Q: What does r²SCAN on r²SCAN+rVV10 geometries give for a surface Ir atom (bonded to 9 Ir, and to Al of the adsorbate; 1.2 Å below the adsorbate-free surface's top heavy atom) beside reacted AlHMe2 (split into CH3Al (on Ir and O), H (on Ir) and CH3 (on O)) on Ir(111), with a quarter layer of O in fcc hollows (2×2) (coverage 0.98 per nm²) (remark: other products may be lower)?
A: The Q_Bader of Ir (ground state) is -0.51 e and the Bader charge of Ir with the core hole (hole charge included) is -0.62 e.